DFT results

Al4P2NAs (Pm, monoclinic) by DFT-PBE => E_mix (ref. Al4P3As and Al4N3As, both Amm2) 109.0 meV atom⁻¹